Simulation summary

O-vacancy defect in low-density a-InGaZnO$_{4}$ (5.53 g cm⁻³), 168-atom supercell, sample 6, E$_{F}$ at the CBM, referenced to ½O$_{2}$ by DD-PBE0 (remark: a learned potential made the glass; not checked against measurements) => E$_{form}$,min + E$_{mig}$ (long-range), charge +2 4.79 eV
H interstitial in amorphous In-Ga-Zn-O (In:Ga:Zn = 1:1:2), 162-atom supercell, sample 8, E$_{F}$ at the CBM, referenced to ½H$_{2}$ by DD-PBE0 (remark: a learned potential made the glass; the activation energy is too high, to judge by measurements) => E$_{form}$,min + E$_{mig}$ (long-range), charge +1 0.67 eV
H interstitial in amorphous In-Ga-Zn-O (In:Ga:Zn = 1:4:1), 174-atom supercell, sample 3, E$_{F}$ at the CBM, referenced to ½H$_{2}$ by DFT-r2SCAN (remark: a learned potential made the glass; the activation energy is too high, to judge by measurements) => E$_{form}$,min + E$_{mig}$ (long-range), charge +1 0.68 eV
H interstitial in amorphous Ga-Zn-O (Ga:Zn = 1:5), 150-atom supercell, sample 3, E$_{F}$ at the CBM, referenced to ½H$_{2}$ by HSE06 (relaxed in HSE06) (remark: a learned potential made the glass; the activation energy is too high, to judge by measurements) => E$_{form}$,min + E$_{mig}$ (long-range), charge +1 0.39 eV
H interstitial in amorphous In-Zn-O (In:Zn = 5:1), 174-atom supercell, sample 1, E$_{F}$ at the CBM, referenced to ½H$_{2}$ by DD-PBE0 (remark: a learned potential made the glass; the activation energy is too high, to judge by measurements) => E$_{form}$,min + E$_{mig}$ (long-range), charge +1 -0.10 eV
oxygen vacancy in amorphous In–Ga–Zn–O (In:Ga:Zn = 3:1:1), 168-atom supercell, sample 6, E$_{F}$ at the CBM, referenced to ½O$_{2}$ by DFT-r2SCAN (remark: a learned potential made the glass; not checked against measurements; the highest saddle's energy is only estimated) => E$_{form}$,min + E$_{mig}$ (long-range), charge +2 3.17 eV
missing oxygen atom in amorphous In-Zn oxide with an In-to-Zn atomic ratio of 2:1, 168-atom supercell, sample 3, E$_{F}$ at the CBM, referenced to ½O$_{2}$ by HISS (remark: a learned potential made the glass; not checked against measurements; the highest saddle's energy is only estimated; corrected for the glass's own relaxation; a lower path may be missing) => E$_{form}$,min + E$_{mig}$ (long-range), charge +2 3.49 eV
missing oxygen atom in amorphous In-Ga oxide with an In-to-Ga atomic ratio of 2:1, 180-atom supercell, sample 1, E$_{F}$ at the CBM, referenced to ½O$_{2}$ by HISS (remark: a learned potential made the glass; not checked against measurements) => E$_{form}$,min + E$_{mig}$ (long-range), charge +2 3.60 eV
interstitial H in amorphous Ga-Zn oxide (Ga:Zn = 5:1), 174-atom sample no. 7, Fermi level at the conduction band minimum, against ½H2 by DFT-r2SCAN (remark: a learned potential made the glass; the activation energy is too high, to judge by measurements) => E$_{form}$,min + E$_{mig}$ (long-range), charge +1 0.83 eV
H interstitial in amorphous Ga-Zn-O (Ga:Zn = 2:1), 168-atom supercell, sample 7, E$_{F}$ at the CBM, referenced to ½H$_{2}$ by DFT-HSE06 (remark: a learned potential made the glass; the activation energy is too high, to judge by measurements) => E$_{form}$,min + E$_{mig}$ (long-range), charge +1 0.93 eV
oxygen vacancy in amorphous In–Ga–Zn–O (In:Ga:Zn = 4:2:3), 168-atom supercell, sample 2, E$_{F}$ at the CBM, referenced to ½O$_{2}$ by DFT-HSE06 (remark: a learned potential made the glass; not checked against measurements) => E$_{form}$,min + E$_{mig}$ (long-range), charge +2 3.07 eV
H interstitial in amorphous In-Ga-Zn-O (In:Ga:Zn = 5:1:6), 162-atom supercell, sample 5, E$_{F}$ at the CBM, referenced to ½H$_{2}$ by DFT-r2SCAN (remark: a learned potential made the glass; the activation energy is too high, to judge by measurements) => E$_{form}$,min + E$_{mig}$ (long-range), charge +1 -0.14 eV
H interstitial in amorphous In-Ga-O (In:Ga = 3:1), 180-atom supercell, sample 6, E$_{F}$ at the CBM, referenced to ½H$_{2}$ by HSE06 (relaxed in HSE06) (remark: a learned potential made the glass; the activation energy is too high, to judge by measurements) => E$_{form}$,min + E$_{mig}$ (long-range), charge +1 0.00 eV
an O vacancy in amorphous In-Ga-Zn oxide (In:Ga:Zn = 1:3:2), 168-atom sample no. 7, Fermi level at the conduction band minimum, against ½O2 by DFT-r2SCAN (remark: a learned potential made the glass; not checked against measurements) => E$_{form}$,min + E$_{mig}$ (long-range), charge +2 4.25 eV
oxygen vacancy in amorphous In–Ga–Zn–O (In:Ga:Zn = 3:2:1), 174-atom supercell, sample 7, E$_{F}$ at the CBM, referenced to ½O$_{2}$ by DD-PBE0 (remark: a learned potential made the glass; not checked against measurements) => E$_{form}$,min + E$_{mig}$ (long-range), charge +2 4.06 eV
H interstitial in amorphous In-Ga-O (In:Ga = 1:2), 180-atom supercell, sample 7, E$_{F}$ at the CBM, referenced to ½H$_{2}$ by HISS (remark: a learned potential made the glass; the activation energy is too high, to judge by measurements) => E$_{form}$,min + E$_{mig}$ (long-range), charge +1 0.86 eV
interstitial H in amorphous In-Ga-Zn oxide (In:Ga:Zn = 5:1:3), 168-atom sample no. 6, Fermi level at the conduction band minimum, against ½H2 by HISS (remark: a learned potential made the glass; the activation energy is too high, to judge by measurements) => E$_{form}$,min + E$_{mig}$ (long-range), charge +1 0.38 eV
an O vacancy in amorphous Ga-Zn oxide (Ga:Zn = 1:2), 156-atom sample no. 2, Fermi level at the conduction band minimum, against ½O2 by DFT-HSE06 (remark: a learned potential made the glass; not checked against measurements; corrected for the glass's own relaxation) => E$_{form}$,min + E$_{mig}$ (long-range), charge +2 4.50 eV
H interstitial in amorphous In-Zn-O (In:Zn = 1:3), 153-atom supercell, sample 2, E$_{F}$ at the CBM, referenced to ½H$_{2}$ by DFT-HSE06 (remark: a learned potential made the glass; the activation energy is too high, to judge by measurements) => E$_{form}$,min + E$_{mig}$ (long-range), charge +1 0.09 eV
an O vacancy in amorphous In-Ga-Zn oxide (In:Ga:Zn = 1:2:1), 171-atom sample no. 7, Fermi level at the conduction band minimum, against ½O2 by DD-PBE0 (remark: a learned potential made the glass; not checked against measurements) => E$_{form}$,min + E$_{mig}$ (long-range), charge +2 5.00 eV
H interstitial in amorphous In-Ga-O (In:Ga = 1:5), 180-atom supercell, sample 4, E$_{F}$ at the CBM, referenced to ½H$_{2}$ by HISS (remark: a learned potential made the glass; the activation energy is too high, to judge by measurements) => E$_{form}$,min + E$_{mig}$ (long-range), charge +1 1.30 eV
H interstitial in amorphous In-Ga-O (In:Ga = 1:1), 180-atom supercell, sample 2, E$_{F}$ at the CBM, referenced to ½H$_{2}$ by DD-PBE0 (remark: a learned potential made the glass; the activation energy is too high, to judge by measurements) => E$_{form}$,min + E$_{mig}$ (long-range), charge +1 0.64 eV
H interstitial in amorphous Ga-Zn-O (Ga:Zn = 1:1), 162-atom supercell, sample 4, E$_{F}$ at the CBM, referenced to ½H$_{2}$ by DFT-HSE06 (remark: a learned potential made the glass; the activation energy is too high, to judge by measurements) => E$_{form}$,min + E$_{mig}$ (long-range), charge +1 0.94 eV
H interstitial in amorphous In-Ga-Zn-O (In:Ga:Zn = 1:3:6), 154-atom supercell, sample 2, E$_{F}$ at the CBM, referenced to ½H$_{2}$ by HISS (remark: a learned potential made the glass; the activation energy is too high, to judge by measurements) => E$_{form}$,min + E$_{mig}$ (long-range), charge +1 0.81 eV
an O vacancy in amorphous In-Ga-Zn oxide (In:Ga:Zn = 3:1:2), 168-atom sample no. 3, Fermi level at the conduction band minimum, against ½O2 by DFT-HSE06 (remark: a learned potential made the glass; not checked against measurements; corrected for the glass's own relaxation) => E$_{form}$,min + E$_{mig}$ (long-range), charge +2 3.25 eV
oxygen vacancy in amorphous In–Ga–Zn–O (In:Ga:Zn = 2:1:3), mean over samples, E$_{F}$ = E$_{CBM}$, vs. ½O$_{2}$ by DFT-r2SCAN (remark: a learned potential made the glass; not checked against measurements) => E$_{form}$,min + E$_{mig}$ (long-range), charge +2 2.85 eV
H interstitial in amorphous In-Ga-Zn-O (In:Ga:Zn = 2:2:1), 168-atom supercell, sample 4, E$_{F}$ at the CBM, referenced to ½H$_{2}$ by DD-PBE0 (remark: a learned potential made the glass; the activation energy is too high, to judge by measurements) => E$_{form}$,min + E$_{mig}$ (long-range), charge +1 0.86 eV
H interstitial in amorphous In-Ga-Zn-O (In:Ga:Zn = 2:3:1), 174-atom supercell, sample 1, E$_{F}$ at the CBM, referenced to ½H$_{2}$ by HISS (remark: a learned potential made the glass; the activation energy is too high, to judge by measurements) => E$_{form}$,min + E$_{mig}$ (long-range), charge +1 0.90 eV
an O vacancy in amorphous In-Ga-Zn oxide (In:Ga:Zn = 2:1:1), 171-atom sample no. 2, Fermi level at the conduction band minimum, against ½O2 by DFT-r2SCAN (remark: a learned potential made the glass; not checked against measurements; corrected for the glass's own relaxation) => E$_{form}$,min + E$_{mig}$ (long-range), charge +2 2.80 eV